Compound & System & Functional & Remark & Result \\
\hline
wurtzite-type Ga0.75Sc0.25N with lutetium substituted on 12.5% of the cation sites & stress-free, one Ga30Sc12Lu6N48 SQS, most favourable unconstrained ferroelectric reversal path identified in a cell of 48 f.u. & r2SCAN+rVV10 & - & volume per cation site (at the transition state) 25.27 Å³; c/a ratio (at the transition state) 1.507; calculated band gap (at the transition state) 2.3 eV \\
layered hexagonal phase of AlN containing zinc at 6.25% and molybdenum at 2.08% of the cation sites, constrained to stay flat & fully relaxed, single Al44Zn3MoN48 SQS & r2SCAN+rVV10 & - & volume per cation site 19.74 Å³; c/a ratio 1.271 \\
AlN with 25% cation-site In doping in the layered-hexagonal (h-BN-type) phase, layers held planar & fully relaxed, single Al36In12N48 SQS & r2SCAN+rVV10 & - & volume per cation site 21.96 Å³; c/a ratio 1.301 \\
antipolar Pbca-ZrO2 with 6.25% of the host cations replaced by yttrium and 1.56% of the oxygen sites left vacant to compensate & on a (001) polar-phase template at -2% epitaxial strain, in its own energetically favored orientation, one Zr30Y2O63 quasirandom configuration & r2SCAN+rVV10 & - & volume per cation site 34.00 Å³; mean in-plane stress (positive if tensile) -0.1 GPa \\
polar orthorhombic (Pca21) ZrO2 with Ca on 3.12% of the cation sites and compensating vacancies on 1.56% of the O sites & (001) film at +1% biaxial strain, one quasi-random Zr31CaO63 cell, uniform polarization reversal with the polar and spacer layers swapping roles & r2SCAN+rVV10 & - & volume per cation site (at the transition state) 34.67 Å³; calculated band gap (at the transition state) 4.2 eV \\
polar orthorhombic (Pca21) ZrO2 with Ge on 6.25% of the cation sites & (001) film at -3% biaxial strain, one quasi-random Zr30Ge2O64 cell, uniform polarization reversal through the tetragonal structure & r2SCAN+rVV10 & - & volume per cation site (at the transition state) 32.43 Å³; calculated band gap (at the transition state) 4.3 eV \\
silicon-doped HfO2 in the polar Pca2_1 phase, Si on 6.25% of cation sites & on a (111) polar-phase template at -2% epitaxial strain, in its own energetically favored orientation, one Hf30Si2O64 quasirandom configuration & r2SCAN+rVV10 & - & volume per cation site 32.32 Å³; mean in-plane stress (positive if tensile) -7.7 GPa \\
AlN with 16.7% cation-site Lu doping in the layered-hexagonal (h-BN-type) phase, layers held planar & Al40Lu8N48 SQS supercell, one configuration, coherent with wurtzite (0001) at -2% biaxial strain & r2SCAN+rVV10 & - & volume per cation site 20.17 Å³; c/a ratio 1.500; mean in-plane stress (positive if tensile) -40.9 GPa \\
antipolar orthorhombic HfO2 (space group Pbca) in which silicon substitutes for 12.5% of the cations by filling consecutive cation layers one at a time (layers normal to b of the polar phase) & Hf28Si4O64 supercell, zero stress & r2SCAN+rVV10 & - & volume per cation site 32.19 Å³ \\
polar o-phase of ZrO2 (Pca2₁) & (111) film at -2% in-plane biaxial strain, single-domain switching, polar and nonpolar (spacer) layers trading places & r2SCAN+rVV10 & - & volume per cation site (at the transition state) 33.55 Å³; calculated band gap (at the transition state) 4.6 eV \\
ZrO2 (polar orthorhombic Pca2₁) doped with Mg on 3.12% of the cation sublattice and charge-balanced by vacancies on 1.56% of O sites & film orientation (111), biaxial strain -2%, one Zr31MgO63 SQS, switching path: uniform, polar ↔ spacer layer swap & r2SCAN+rVV10 & - & volume per cation site (at the transition state) 33.54 Å³; calculated band gap (at the transition state) 4.2 eV \\
Eu-doped tetragonal (P42/nmc) Hf0.5Zr0.5O2 with Eu on 18.8% of cation sites and compensating vacancies on 4.69% of O sites & fully relaxed, single Hf13Zr13Eu6O61 SQS & r2SCAN+rVV10 & the tetragonal cell is distorted, and is tetragonal only on average; nearer to cubic than to tetragonal & volume per cation site 34.24 Å³ \\
Al0.67Sc0.33N:P (wurtzite, 4.17% of anion sites substituted) & fully relaxed, single Al32Sc16P2N46 SQS & r2SCAN+rVV10 & - & volume per cation site 23.66 Å³; c/a ratio 1.538; mean internal parameter u 0.3935 \\
polar orthorhombic (Pca21) Hf0.25Zr0.75O2 with Ce on 3.12% of the cation sites & stress-free, one quasi-random Zr24Hf7CeO64 cell & r2SCAN+rVV10 & - & volume per cation site 33.95 Å³; mean polar displacement of the anions from their fluorite sites 0.285 Å \\
polar orthorhombic (Pca21) Hf0.5Zr0.5O2 with Ca on 3.12% of the cation sites and compensating vacancies on 1.56% of the O sites & (111) film at -2% biaxial strain, one quasi-random Zr16Hf15CaO63 cell & r2SCAN+rVV10 & - & volume per cation site 32.94 Å³; mean polar displacement of the anions from their fluorite sites 0.283 Å; mean in-plane stress (positive if tensile) -8.0 GPa \\
wurtzite-type Al0.75Sc0.25N with lanthanum substituted on 16.7% of the cation sites & zero stress, one Al28Sc12La8N48 SQS supercell, coherent switching path through the planar layered-hexagonal structure & r2SCAN+rVV10 & - & volume per cation site (at the transition state) 24.87 Å³; c/a ratio (at the transition state) 1.274; calculated band gap (at the transition state) 1.6 eV \\